Simulation summary

rev-vdW-DF2 gives Pt(PF3)4 on unpassivated, bare Cu(111) (associative (non-dissociative) adsorption at 1.14 nm⁻²) (remark: at best metastable, as a reacted form is lower in r2SCAN+rVV10) a shortest bond from adsorbate P to surface Cu of 2.30 Å.